compound  symmetry  system  functional  remark  result
parallel-plate capacitor of wurtzite-type Al0.67Sc0.33N(0001) with both Al(111) plates grounded  -  8 cation planes thick, ordered alloy with zigzag chains of the rarer cation, fcc Al strained to fit the film, abrupt single-domain model, with 2/3 N added for each outermost cation at its top interface, polarized away from the top interface  r2SCAN+rVV10  not checked against measurements; an electrode reconstructed; an electrode reconstructed in the reference capacitor  shift in the top-electrode electron injection barrier, referenced to the stoichiometric interface -0.01 eV
tetragonal CaCu2Ge2  No. 139  orientation-averaged, single crystal, diffuse surface scattering (p = 0)  PBEsol + a Boltzmann size-effect model  not checked against measurements; its bulk resistivity comes from a calculation that missed its lab check  square-wire resistivity at 295 K and 5 nm linewidth 35.2 μΩ cm; square-wire resistivity at 295 K and 10 nm linewidth 22.6 μΩ cm; square-wire resistivity at 295 K and 20 nm linewidth 16.2 μΩ cm; square-wire resistivity at 295 K and 50 nm linewidth 12.5 μΩ cm
gaseous TiF3⁻  -  singlet, anion of: titanium trifluoride  ωB97X-D3(BJ)  -  centre-to-ligand Ti–F distance 1.855 angstrom; smallest F–Ti–F bond angle 117 degrees; largest F–Ti–F bond angle 121 degrees
amorphous In-Ga-Zn oxide (In:Ga:Zn = 1:1:4)  -  O atom (bonded to 1 Ga and 3 Zn at 1.81 to 2.05 Å), defect-free, quenched sample 2  HSE06 on r2SCAN geometries  such values missed their lab check; a learned potential made the glass  oxygen-17 quadrupolar coupling C_Q -1.89 MHz